Calculated properties

With PBE0-D3(BJ)/SMD//B3LYP-D4, we obtain for the solution-phase reaction CH3C(O)OOH + GeF(OH)2(GeH3) → CH3COOH + GeF(OH)2(OGeH3) (solvent: water) (1 M undissociated species in pure water, implicit solvent only) (remark: checked against only a few measurements) a reaction Gibbs energy ΔrG at 25 °C of -339.2 kJ/mol.

With rev-vdW-DF2, we obtain for an ordered monolayer of the carboxylic acid C7HF5O2 (R-COOH → RCOO* + ½ H2, R = pentafluorophenyl) on bare Au(111) (2.75 molecules per nm², 1 per cell) (remark: this kind of calculation missed its lab check; without the herringbone reconstruction) a d_SAM (top uncoated-surface atom to top adsorbate atom, excl. H) of 6.2 angstrom.

Calculations on Ru thermal ALD on Ru(10-11) with Ru(chd)(CO)3 as the precursor and O2 as the co-reactant (doses: 10 Pa for 2 s then 100 Pa for 10 s, with 5 s purges, chd: 1,3-cyclohexadiene) with a mean-field microkinetic model on rev-vdW-DF2 (worse than guessing on published processes) (remark: this model missed its lab check; the precursor already loosens a ligand as it lands; the model has no sink for the precursor's carbon, so any that stays limits growth; saturation is unsure, as dense layers rebuild the surface; rests on which adsorbates are assumed to crowd each other; the precursor may go on decomposing, so the real window may end far lower; the film may be impure; by-products leave only because the model's crowding weakens their binding) yield a bottom of the ALD process temperature window, scan of 50–400 °C of 50 °C.

With r2SCAN, we obtain for a Zn atom (bonded to 4 O; 3.09 Å from the defect) at an O vacancy (charge +2; the missing O was bonded to 1 In, 2 Ga and 1 Zn; nearest metals In at 2.3 Å, Ga at 2.3 Å, Ga at 2.4 Å, Zn at 2.9 Å and Ga at 3.0 Å) in amorphous In-Ga-Zn-O (In:Ga:Zn = 3:2:1) (remark: not checked against measurements; a learned potential made the glass; without the cell's charged background, about 0.2 eV higher per unit of positive charge; with the core hole its sign may differ) an initial-state zinc 1s core-electron binding energy minus its mean value in the film without defects of 0.23 eV and an initial-state chemical shift of the Zn 1s XPS binding energy from the same atom's defect-free value of 0.28 eV.

Calculations on one impact of a neutral 25 eV Cl atom on reconstructed clean β-Si3N4(0001) (normal impact, 0.1 Å off the highest Si site, straight-line path 0.10 Å from an Si 0.6 Å beneath the top and 1.66 Å from an N at the top, slab temperature 0 K) with r2SCAN+rVV10 on r2SCAN geometries (remark: not checked against measurements; one trajectory, not a mean) yield an energy of the relaxed slab containing the Cl, plus the ejecta at rest, minus that of the untouched slab and the free projectile of -1.18 eV.

With HSE06, we obtain for an Er substitutional on Al in indium aluminum arsenide (InAl3As4) in P-43m (ordered alloy, chemical potentials referenced to the elemental phases) (remark: the guest's 4f shell is frozen; not checked against measurements) a formation energy (EF = Eg/2) of -0.43 eV, a favored charge state for the Fermi level at the gap center of 0.00 e and a defect formation energy ΔHD,q (q = 0, EF = EV) of -0.43 eV.

Calculations on a Ru substitutional on Ti in antiferrodistortive SrTiO3 (charge +2, spin 1, about C1 symmetry, nucleus: O with 1 Ru at 1.87 Å, 1 Ti at 2.12 Å and 3 Sr at 2.71 to 2.81 Å, 1.87 Å from the atom with the most spin) with DD-PBE0 on HSE06 geometries (remark: some of the distortion may be the host's own; the sign means little, as η is near 1) yield a nuclear quadrupole coupling constant of ¹⁷O of 2.97 MHz.

Calculations on the etch step (*Si)2(*SiCl)SiCl + Br(g) → Si-Br-Si, with the radical bridging the two atoms whose bond has parted (Br• breaking the Si-Si dimer bond) on Si(100)(2×1)-Cl, one Cl atop each dimer atom (1.18 nm² surface cell) with rev-vdW-DF2//r2SCAN+rVV10 (remark: not checked against measurements; without the halogen atom's spin-orbit coupling) yield an energy of adsorption before the reaction step (negative if bound) of -0.30 eV.

With rev-vdW-DF2, we obtain for the band of the bend of OH bonded to Si (mixed with the rock of CH3 bonded to N; the higher in wavenumber of 2 such; one mode per cell) at the reacting site after the step Hf-O-H* + SiH(NMe2)3 → Hf-O-SiH(NMe2)2* + HNMe2 (earlier: HfCl4 binds at O-H and loses Cl as HCl, then H2O replaces the grafted group's Cl with OH, releasing HCl (three times)) on Q³ α-cristobalite SiO2(101) surface (4.9 SiOH nm⁻²) (cell area 1.6 nm²) (remark: not checked against measurements; the product may have lower forms) an IR intensity per cell with the field normal to the surface of 18 km/mol.

Calculations on an Mg atom inserted into amorphous Y2O3 (charge 0 e, most stable site in each amorphous cell, cell-averaged) with HSE06 on r2SCAN geometries (remark: not checked against measurements; a learned potential made the glass; charge or spin leaves the guest in some cells) yield a solution energy with a gas-phase Mg atom as reference of -1.02 eV.

Calculations on the reactant complex of the gas-phase protolysis Rh(hfac)(CO)2 + (CH3)3CNH2 → Rh((CH3)3CNH)(CO)2 + Hhfac (singlet; Hhfac: hexafluoroacetylacetone (enol), hfac: hexafluoroacetylacetonate) with r2SCAN-D4//ωB97X-D3(BJ) (remark: not checked against measurements) yield an enthalpy change from the free reactants at 298 K of -44.1 kJ/mol.

With r2SCAN+rVV10, we obtain for the reaction Si-O + HCl → Si-Cl + H-O of one molecule with one Si-O bond in borosilicate glass with four B to 15 Si (modelled as Si30B8O72) (at one 1.62 Å bond picked for a low transition state, with the attacked Si bonded to 4 O, and the leaving O to 2 Si at an angle of 127° to the bond) (remark: this method missed its lab check on reaction energies; the glass is a bond-switching model) a Gibbs free energy of reaction at 25 °C with each gas at 1 bar of 1.19 eV, a Gibbs free energy of reaction at 400 °C with each gas at 1 bar of 1.76 eV and a Gibbs free energy of reaction at 900 °C with each gas at 1 bar of 2.49 eV.

Calculations on a Li substitutional on Ga next to a F substitutional on O in beta-Ga2O3 (charge +1, spin 1, on the Ga site with 4 O at a mean 1.84 Å and the O site with 3 Ga at a mean 1.91 Å, about Cs symmetry, nucleus: O with 3 Ga at 1.85 to 2.00 Å, 2.48 Å from the atom with the most spin, mean of 2 alike) with HSE06 yield an isotropic ¹⁷O hyperfine constant A_iso of -18.3 MHz, a ¹⁷O anisotropic hfi parameter (A∥ − a)/2 of -12.4 MHz, a nuclear quadrupole coupling constant of ¹⁷O of 3.18 MHz, an asymmetry parameter of the electric-field-gradient (EFG) tensor of 0.11, a spin-up minus spin-down electron count in the atom's Voronoi cell of 0.140 electrons and a PAW-sphere s spin population of the atom of 0.005 electrons.

Calculations on the reaction SiH2Cl2* → SiHCl2* + H* on Si-terminated IrSi(011) (axes b < a < c) precovered with 8.9 Cl per nm² (surface cell area 1.57 nm²) with optB88-vdW//rev-vdW-DF2 (remark: not checked against measurements; the layer rearranges into a higher form than its reference, and a lower one may exist; an adsorbed state may be short-lived) yield a reaction energy at infinite separation of the adsorbed species of -0.33 eV.

Calculations on Hf0.5Zr0.5O2:Sn (Pca2₁, Sn on 6.25% of cation sites) (in-plane cell vectors of the polar phase's (111) plane scaled by 0% biaxial strain, own orientation of lowest energy, one special quasi-random Hf15Zr15Sn2O64 cell) with r2SCAN+rVV10 (remark: not checked against measurements) yield an energy relative to the polar orthorhombic Pca2_1 film of 0.0 meV per formula unit.

With transition-state theory on RPBE with PBEsol's prefactor, we obtain for a single H adatom on Rh(110) (remark: the same calculation in r2SCAN+rVV10 missed its lab check on barriers) a surface-diffusion hop rate per path, lowest-barrier direction, 25 °C of 3.3e+10 s⁻¹, a surface-diffusion hop rate per path, lowest-barrier direction, 100 °C of 1.1e+11 s⁻¹ and a surface-diffusion hop rate per path, lowest-barrier direction, 250 °C of 4.6e+11 s⁻¹.